Simulation summary

At the ωB97M-V/C-PCM//B3LYP-D4 level, the cleavage of the Sn–O bond by aqueous HF2⁻ in the SnF3-OSn(OH)3 cluster model of SnO2 (1 M etchant, 3 extra explicit solvent waters, competing path to the lowest found, bond from metal to incoming group forms first) (remark: this method missed its lab check; the metal has fewer neighbors than in many solids, so may react far more easily than its film; the metal may hold too few waters; ωB97M-V's barriers on metals are below measured ones; forms with a further bridge, which can be much lower, were left out) shows a largest free energy barrier at 25 °C measured from the reactants or any preceding minimum of 80.1 kJ/mol. According to ωB97M-V/SMD//B3LYP-D4, the Si(NHSiH3)(NH2)2-NH2 + NH4⁺/HF2⁻ reaction in water (Si–N cleavage, silicon nitride cluster model) (3 additional explicit water molecules, 1 M preassociated etchant, associative pathway) (remark: this method missed its lab check; ωB97M-V's Si-N barriers are far below those from measured etch rates) has a largest free energy barrier at 25 °C measured from the reactants or any preceding minimum of 25.2 kJ/mol and a log10 of the reaction rate per bond in 1/s from the Eyring equation at 25 °C with the preassociated etchant complex at 1 M of 8.4. According to ωB97M-V/C-PCM//B3LYP-D4, the aqueous cleavage of the Si-Si bond of SiH2-Si on an edge of a ten-atom cage cut from silicon and capped with H, as on a (100) face (a cluster model of silicon) by water (helped by H3PO4) (3 further explicit waters, etchant at 1 mol/L, direct path with no adduct) (remark: this method missed its lab check) has a largest free energy barrier at 25 °C measured from the reactants or any preceding minimum of 146.3 kJ/mol and a log10(k_Eyring/s⁻¹) per bond at 25 °C with 1 mol/L etchant of -12.8. At the LC-ωPBE-D3(BJ)/SMD//B3LYP-D4 level, the aqueous cleavage of the Si-N bond of Si(NHSiH3)2F-NHSiH3 (a cluster model of silicon nitride) by acetic acid (3 further explicit waters, etchant at 1 mol/L, associative path) (remark: this method missed its lab check; ωB97M-V's Si-N barriers are far below those from measured etch rates) shows a largest free energy barrier at 25 °C measured from the reactants or any preceding minimum of 55.7 kJ/mol and a log10(k_Eyring/s⁻¹) per bond at 25 °C with 1 mol/L etchant of 3.0. At the LC-ωPBE-D3(BJ)/SMD//B3LYP-D4 level, the HF-assisted hydrolysis of the B–F bond of [BF3-F]⁻ in aqueous solution (3 extra explicit water molecules, etchant 1 M, non-lowest alternative pathway, dissociative route) (remark: this method missed its lab check; rough, as a constrained structure stands in for a saddle) shows a largest free energy barrier at 25 °C measured from the reactants or any preceding minimum of 156.7 kJ/mol. At the ωB97M-V/C-PCM//B3LYP-D4 level, rupture of the Si–N linkage of Si(CH3)(NH2)2-NHSiH3 (a molecular model of SiCN) on attack by HF together with HCl in water (3 additional explicit water molecules, 1 M preassociated etchant, associative pathway) (remark: this method missed its lab check; probably overstates the barrier, as another protonated group would leave first; ωB97M-V's Si-N barriers are far below those from measured etch rates) shows a largest free energy barrier at 25 °C measured from the reactants or any preceding minimum of 61.6 kJ/mol and a log10 of the reaction rate per bond in 1/s from the Eyring equation at 25 °C with the preassociated etchant complex at 1 M of 2.0. According to r2SCAN-D4/SMD//B3LYP-D4, the aqueous cleavage of the Si-O bond of SiH2(GeH3)-OH (a cluster model of SiGe) by water (3 further explicit waters, in pure water, an alternative to the lowest path found, direct path with no adduct) (remark: this method missed its lab check) has a largest free energy barrier at 25 °C measured from the reactants or any preceding minimum of 74.5 kJ/mol. At the LC-ωPBE-D3(BJ)/SMD//B3LYP-D4 level, the aqueous cleavage of the Si-O bond of Si(OH)-O at a corner of the cube Si8O12, whose other corners bear H (a cluster model of SiO2) by water (helped by H3PO4) (3 further explicit waters, etchant at 1 mol/L, an alternative to the lowest path found, direct path with no adduct) (remark: this method missed its lab check) shows a largest free energy barrier at 25 °C measured from the reactants or any preceding minimum of 93.5 kJ/mol.